DFT results

CuZn6O7 (Imm2) by MACE-MPA-0 (machine-learned potential) (remark: without LO-TO splitting) => highest-frequency Γ mode without LO–TO splitting 500 cm-1
Cu2AuAg (Pmm2) by EAM (force field) (remark: without LO-TO splitting) => highest-frequency Γ mode without LO–TO splitting 210 cm-1